| Crystal | Symmetry | Case | Method | Remark | Result |
|---|---|---|---|---|---|
| MoCuAl₁₀ | P-1, no. 2 | Mo_Al⁰ defect (next to 9 Al and 3 Mo), 36-atom cell | LDA | - | near-Fermi-level density of states (DOS, window half-width ≈ 0.4 eV) 0.511 states/eV per atom |
| MgY₄AuZn₂ | R-3m, no. 166 | Ag_Mg defect, 1 in 4 | r2SCAN | - | near-Fermi-level density of states (DOS, window half-width ≈ 0.4 eV) 0.694 states/eV per atom |
| TiFe₆Sn₆ | P6/mmm, no. 191 | In_Sn defect (site 1 of 3), 1 in 18 | PBEsol | not the ground state | near-Fermi-level density of states (DOS, window half-width ≈ 0.4 eV) 0.863 states/eV per atom; spin polarization near the Fermi level -19.54 %; net μ_spin per cell 38.69 μB; largest single-site spin moment (m_max) 2.146 μB |
| TiSn₃S₈ | C2/m, no. 12 | - | rVV10 | doubtful: it relaxed to a cell whose proportions differ from the given one's by over 8% | near-Fermi-level density of states (DOS, window half-width ≈ 0.4 eV) 0.197 states/eV per atom |
| MgZr₂Pt | P4mm, no. 99 | Pt_Mg⁰ defect, 32-atom cell | HSE06 | - | near-Fermi-level density of states (DOS, window half-width ≈ 0.4 eV) 0.427 states/eV per atom |
| ordered PtSe₁.₅Te₀.₅ | Pm, no. 6 | - | r2SCAN | - | near-Fermi-level density of states (DOS, window half-width ≈ 0.4 eV) 0.277 states/eV per atom |
| La₈Ge₅Sb | I-4, no. 82 | V_La⁰ defect (9-fold site), 28-atom cell | LDA | doubtful | near-Fermi-level density of states (DOS, window half-width ≈ 0.4 eV) 0.648 states/eV per atom |
| Ir₂Rh₉Pt | P4/mmm, no. 123 | Pd_Pt defect, 1 in 4 | r2SCAN | - | near-Fermi-level density of states (DOS, window half-width ≈ 0.4 eV) 1.259 states/eV per atom |
| Ti3Fe3As2P | P-6 | - | PBEsol | - | near-Fermi-level density of states (DOS, window half-width ≈ 0.4 eV) 0.801 states/eV per atom; formation energy referenced to the P-62m phases of TiFeP and TiFeAs 5.370 meV/atom |
| Hf₂AgS₄ | Fd-3m, no. 227 | Au_Ag defect, 25% Au | HSE06 | - | near-Fermi-level density of states (DOS, window half-width ≈ 0.4 eV) 0.327 states/eV per atom |
| Ba₂Au₃Cu | Fmmm, no. 69 | - | r2SCAN+SOC | - | near-Fermi-level density of states (DOS, window half-width ≈ 0.4 eV) 0.408 states/eV per atom |
| La3Ga4Cl | I4/mcm | S substituting for Cl, 1 in 4 | r2SCAN+rVV10 | - | near-Fermi-level density of states (DOS, window half-width ≈ 0.4 eV) 0.327 states/eV per atom |
| BaVNiAsP | C222₁, no. 20 | - | SOGGA | - | near-Fermi-level density of states (DOS, window half-width ≈ 0.4 eV) 0.555 states/eV per atom; spin polarization near the Fermi level 35.94 %; largest single-site spin moment (m_max) 1.063 μB |
| VBr₂I | Cmcm, no. 63 | v_Br⁰ defect, 32-atom cell | mTASK | - | near-Fermi-level density of states (DOS, window half-width ≈ 0.4 eV) 0.275 states/eV per atom; spin polarization near the Fermi level 99.88 %; net μ_spin per cell 17 μB; largest single-site spin moment (m_max) 2.399 μB |
| Mg₅In₆Ga | Immm, no. 71 | Cd_Mg defect (site 3 of 3), 6.67% Cd | vdW-DF-cx | - | near-Fermi-level density of states (DOS, window half-width ≈ 0.4 eV) 0.391 states/eV per atom |
| PdAu₉Ag₂ | P4/mmm, no. 123 | Ga_Au defect (site 3 of 4), 1 in 36 | LDA | - | near-Fermi-level density of states (DOS, window half-width ≈ 0.4 eV) 0.290 states/eV per atom |
| Ti₂Nb₂GaC₃ | P6₃/mmc, no. 194 | Mn_Ti defect, 8.33% Mn | r2SCAN | - | near-Fermi-level density of states (DOS, window half-width ≈ 0.4 eV) 0.396 states/eV per atom; spin polarization near the Fermi level -4.66 %; net μ_spin per cell 2.185 μB; largest single-site spin moment (m_max) 2.867 μB |
| Mo3Ga2B2 | Immm | - | rev-vdW-DF2 | - | near-Fermi-level density of states (DOS, window half-width ≈ 0.4 eV) 0.689 states/eV per atom |
| ordered Sr₀.₂₅Ca₀.₇₅Au | P4/mmm, no. 123 | Hᵢ⁰ defect, 32-atom cell | PBEsol | - | near-Fermi-level density of states (DOS, window half-width ≈ 0.4 eV) 0.567 states/eV per atom |
| Ba₂RhBiN | P4/mmm, no. 123 | - | PBEsol | - | near-Fermi-level density of states (DOS, window half-width ≈ 0.4 eV) 0.469 states/eV per atom |
| TiRu₂NiAl₂ | P4mm, no. 99 | - | HISS | - | near-Fermi-level density of states (DOS, window half-width ≈ 0.4 eV) 0.234 states/eV per atom |
| FePtPdNi₅ | P4/mmm, no. 123 | Co_Fe defect, 1 in 4 | r2SCAN | - | near-Fermi-level density of states (DOS, window half-width ≈ 0.4 eV) 0.904 states/eV per atom; spin polarization near the Fermi level -61.16 %; net μ_spin per cell 28.35 μB; largest single-site spin moment (m_max) 3.191 μB |
| NbMo3S3Se5 | Cm | Bi substituting for Se (site 3 of 5), 1 in 10 | LDA | - | near-Fermi-level density of states (DOS, window half-width ≈ 0.4 eV) 0.454 states/eV per atom |
| Pa₃P₄ | I-43d, no. 220 | - | HSE12s | - | near-Fermi-level density of states (DOS, window half-width ≈ 0.4 eV) 0.733 states/eV per atom |